{"compound": "free-standing (211) slab of antipolar orthorhombic (Pbca) Hf0.5Zr0.5O2 with 5 cation layers", "system": "3 HF adsorbed on each side of the slab per 90 Å² cell, Hf and Zr on alternating planes, indexed to a 10.0 × 5.2 × 5.1 Å bulk cell", "method": "r2SCAN on r2SCAN+rVV10 geometries", "remark": "not checked against measurements; sensitive to the arrangement of H", "magnitude of the difference between its faces' vacuum levels [eV]": 0.69}
{"compound": "free-standing (100) slab of nonpolar orthorhombic (Pbcn) ZrO2 with 6 cation layers", "system": "O exchanged for NH on both surfaces at 1 per 29 Å² each, indexed to lattice parameters 5.0, 5.6 and 5.2 Å", "method": "LDA on r2SCAN+rVV10 geometries", "remark": "not checked against measurements; the Pbcn crystal isn't quite a minimum; it may have no barrier to the lower form; sensitive to the arrangement of H; only metastable", "magnitude of the difference between its faces' vacuum levels [eV]": 0.00}